compound & symmetry & functional & result \\
\hline
Sr$_{4}$SnTe$_{5}$ & I4, tetragonal & r2SCAN+rVV10 & C11 83.3 GPa; C12 19.0 GPa; C13 8.5 GPa; C33 84.5 GPa; C44 14.0 GPa; C66 24.4 GPa \\
Hf$_{4}$AuGeN$_{2}$ & P-6m2, hexagonal & r²SCAN & C11 286 GPa; C12 119 GPa; C13 138 GPa; C33 321 GPa; C44 101 GPa \\
Sr$_{2}$Zn$_{3}$Ge & Pmm2, orthorhombic & r²SCAN & C44 22.5 GPa; C55 32.2 GPa; C66 27.3 GPa \\
ScHf$_{2}$Zr$_{4}$ & R-3m, rhombohedral & r²SCAN & C11 156 GPa; C12 57.8 GPa; C13 58.1 GPa; C33 160 GPa; C44 36.4 GPa; C14 1.7 GPa \\
Tb$_{3}$Au$_{3}$Ga$_{8}$ & Immm, orthorhombic & r²SCAN & C11 152 GPa; C12 72.9 GPa; C13 67.7 GPa; C22 138 GPa; C23 82.3 GPa; C33 150 GPa \\
Zr$_{4}$AsTe$_{5}$ & C2/m, monoclinic & r2SCAN+rVV10 & C11 130 GPa; C12 18.0 GPa; C13 17.4 GPa; C22 119 GPa; C23 46.2 GPa; C33 107 GPa \\
Ca$_{2}$AgTeO$_{6}$ & P1, triclinic & r²SCAN & C45 5.6 GPa; C46 8.1 GPa; C56 -1.7 GPa \\
In$_{4}$GeSe$_{4}$ & Pa-3, cubic & r2SCAN+rVV10 & C11 47.2 GPa; C12 26.3 GPa; C44 22.9 GPa \\